Computed values

Ag2 O2 Sr1 (I4$_{1}$/amd), Rb on the Sr site (RbSr) / a hydrogen-like model (on r²SCAN's band mass) (remark: a hydrogen-like estimate) / E$_{A}$ − E$_{V}$ of the dopant: 0.03 eV / ionization energy of the deepest defect level, measured from the nearer band edge: 0.03 eV
CdAl4As2S4 (C222), Be on Al's site / r²SCAN+rVV10, against HSE06's band edges / E$_{A}$ − E$_{V}$ of the dopant: 0.72 eV / ionization energy of the deepest defect level, measured from the nearer band edge: 0.72 eV
Tl2TiO3 (Pnma), N on O's site / r²SCAN, against HSE06's band edges / E$_{A}$ − E$_{V}$ of the dopant: 0.76 eV / ionization energy of the deepest defect level, measured from the nearer band edge: 0.76 eV
Al7 As4 P1 S3 (Pmc2$_{1}$), Ge on the As site (GeAs) / r²SCAN+rVV10, against HSE06's band edges / E$_{A}$ − E$_{V}$ of the dopant: 0.67 eV / ionization energy of the deepest defect level, measured from the nearer band edge: 0.67 eV
Cd2 Se8 Si3 (P$\bar{4}$), Al on the Si site (AlSi) / r²SCAN, against HSE06's band edges / E$_{A}$ − E$_{V}$ of the dopant: 0.64 eV / ionization energy of the deepest defect level, measured from the nearer band edge: 0.64 eV
Ag1 P1 S3 (C2/m), Si on the P site (SiP) / r²SCAN+rVV10, against HSE06's band edges / E$_{A}$ − E$_{V}$ of the dopant: 0.19 eV / ionization energy of the deepest defect level, measured from the nearer band edge: 0.19 eV
Al6 Cu3 Li3 S13 Se1 Zn2 (P1), P on the S site (PS) / r²SCAN, against HSE06's band edges / E$_{A}$ − E$_{V}$ of the dopant: 0.40 eV / ionization energy of the deepest defect level, measured from the nearer band edge: 0.40 eV
Mg3 O4 Zn1 (C2/m), Li on the Mg site (LiMg) / r²SCAN, against HSE06's band edges / E$_{A}$ − E$_{V}$ of the dopant: 0.39 eV / ionization energy of the deepest defect level, measured from the nearer band edge: 0.39 eV
MgCdSiS4 (I-4), Li on Mg's site / r²SCAN+rVV10, against HSE06's band edges / E$_{A}$ − E$_{V}$ of the dopant: 0.91 eV / ionization energy of the deepest defect level, measured from the nearer band edge: 0.91 eV
B3 O5 Tl1 (C2/c), N on the O site (NO) / r²SCAN, against HSE06's band edges / E$_{A}$ − E$_{V}$ of the dopant: 1.96 eV / ionization energy of the deepest defect level, measured from the nearer band edge: 1.96 eV
Bi1 Mg1 O5 P1 (P2$_{1}$/c), Li on the Mg site (LiMg) / r²SCAN, against HSE06's band edges / E$_{A}$ − E$_{V}$ of the dopant: 1.20 eV / ionization energy of the deepest defect level, measured from the nearer band edge: 1.20 eV
CuPN2 (I-42d), Si on P's site / r²SCAN+rVV10, against HSE06's band edges / E$_{A}$ − E$_{V}$ of the dopant: 0.60 eV / ionization energy of the deepest defect level, measured from the nearer band edge: 0.60 eV
GeO2 (I41/amd), Ga on Ge's site / r²SCAN, against HSE06's band edges / E$_{A}$ − E$_{V}$ of the dopant: 1.44 eV / ionization energy of the deepest defect level, measured from the nearer band edge: 1.44 eV
MoSi2N4 (R3m), C on N's site / a hydrogen-like model (on r²SCAN+rVV10's band mass) (remark: a hydrogen-like estimate) / E$_{A}$ − E$_{V}$ of the dopant: 0.23 eV / ionization energy of the deepest defect level, measured from the nearer band edge: 0.23 eV
cubic double perovskite Sr$_{2}$AlNbO$_{6}$, Na on the Sr site (NaSr) / r²SCAN, against HSE06's band edges / E$_{A}$ − E$_{V}$ of the dopant: 0.47 eV / ionization energy of the deepest defect level, measured from the nearer band edge: 0.47 eV
Se2 Si1 (I$\bar{4}$2d), Al on the Si site (AlSi) / r²SCAN, against HSE06's band edges / E$_{A}$ − E$_{V}$ of the dopant: 0.63 eV / ionization energy of the deepest defect level, measured from the nearer band edge: 0.63 eV
CaAgHgScO4 (P2/m), Na on Ca's site / r²SCAN, against HSE06's band edges / E$_{A}$ − E$_{V}$ of the dopant: 0.53 eV / ionization energy of the deepest defect level, measured from the nearer band edge: 0.53 eV
Ag3 Al5 S9 (Cc), P on the S site (PS) / r²SCAN+rVV10, against HSE06's band edges / E$_{A}$ − E$_{V}$ of the dopant: 0.48 eV / ionization energy of the deepest defect level, measured from the nearer band edge: 0.48 eV
Al2TeO6 (P42/mnm), Sb on Te's site / r²SCAN+rVV10, against HSE06's band edges / E$_{A}$ − E$_{V}$ of the dopant: 0.95 eV / ionization energy of the deepest defect level, measured from the nearer band edge: 0.95 eV
O5 S1 Se1 Sm2 Zr2 (I4mm), N on the O site (NO) / r²SCAN, against HSE06's band edges (remark: 4f levels left out) / E$_{A}$ − E$_{V}$ of the dopant: 0.23 eV / ionization energy of the deepest defect level, measured from the nearer band edge: 0.23 eV